compound; case; theory; remark; electric quadrupole coupling constant C_Q of the O-17 nucleus [MHz]; quadrupole asymmetry parameter η
a-InGaZnO4 at a low density of 4.75 g/cm³; "O atom (bonded to 2 Ga and 1 Zn; 2.56 Å from the defect) at an O vacancy (charge +2; the missing O was bonded to 1 In, 1 Ga and 1 Zn; nearest metals In at 2.3 Å, Zn at 2.4 Å, Ga at 2.7 Å, Zn at 2.9 Å and Zn at 3.5 Å)"; r²SCAN; "such values missed their lab check; a learned potential made the glass; includes a lasting rearrangement of the glass"; 5.86; 0.60